DFT results

- orthorhombic Sc4PdGa3 (space group No. 25), neutral V_Ga defect (site 1 of 3), 32-atom simulation cell, with respect to the elemental phases: r²SCAN+SOC ΔEf 2.12 eV